First-principles data

the reaction Zn(hfac)* → Zn* + hfac* on Ir(111), hfac: hexafluoroacetylacetonate by rev-vdW-DF2 (remark: this method missed its lab check) → barrier height from the adsorbed reactant to the transition state 0.47 eV
loss of one Br atom from adsorbed TaBr5 to the surface, forming TaBr4* and Br*, on Si-terminated TaSi2(10-12) by RPBE//rev-vdW-DF2 → barrier height from the adsorbed reactant to the transition state 0.32 eV, saddle-point energy with respect to the gaseous reactant -0.01 eV
reaction Al(iPr-amd)I2* → Al(iPr-amd)I* + I* on Al/Co-terminated CoAl(110), iPr-amd: N,N'-diisopropylacetamidinate by optB88-vdW//rev-vdW-DF2 (remark: the same calculation in rev-vdW-DF2 missed its lab check; an adsorbate has partly split; the program warned about an electronic state) → barrier height from the adsorbed reactant to the transition state 0.14 eV
the reaction SiH3N(CH3)2* → SiH2N(CH3)2* + H* on Si-terminated C49-TiSi2(021) (axes a < c < b) by RPBE//rev-vdW-DF2 (remark: the surface itself rearranges) → barrier height from the adsorbed reactant to the transition state 0.10 eV, saddle-point energy with respect to the gaseous reactant 0.08 eV
CH3CH* dissociation into CH3* and CH* on Ru(10-15) by optB88-vdW//rev-vdW-DF2 (remark: the same calculation in rev-vdW-DF2 missed its lab check) → barrier height from the adsorbed reactant to the transition state 0.96 eV
the reaction Rh(PF3)* → Rh* + PF3* on Rh(111) by r2SCAN+rVV10//rev-vdW-DF2 (remark: the same calculation in rev-vdW-DF2 missed its lab check; the slab's lower magnetic state isn't used) → barrier height from the adsorbed reactant to the transition state 0.08 eV
surface reaction CHNH_ads → CNH_ads + H_ads on single-crystal Mo(321) by optB88-vdW//rev-vdW-DF2 (remark: the same calculation in rev-vdW-DF2 missed its lab check) → barrier height from the adsorbed reactant to the transition state 0.59 eV
elementary step CHC(ads) → CH(ads) + C(ads) on tetragonal WSi2(112) with Si termination by rev-vdW-DF2 (remark: this method missed its lab check; a much lower path may exist) → barrier height from the adsorbed reactant to the transition state 2.02 eV